{"compound": "adsorbed SiH2I2 on a dried amorphous SiO2 surface having strained, exposed Si atoms and 1.4 free OH groups per nm²", "system": "molecular adsorption, coverage 0.69 nm⁻²", "method": "rev-vdW-DF2//r²SCAN+rVV10", "remark": "the same calculation in r2SCAN+rVV10 missed its lab check; one small patch, and a learned potential made the glass; the surface is metastable, as it has a lower form; at best metastable, as a reacted form is lower in r2SCAN+rVV10", "adsorption energy (negative if bound) [eV]": -0.60}
{"compound": "RuCp2 adsorbed on bare α-Al2O3(0001)", "system": "molecular adsorption, coverage 0.73 nm⁻²", "method": "r²SCAN+rVV10", "remark": "not checked against measurements", "adsorption energy (negative if bound) [eV]": -1.36}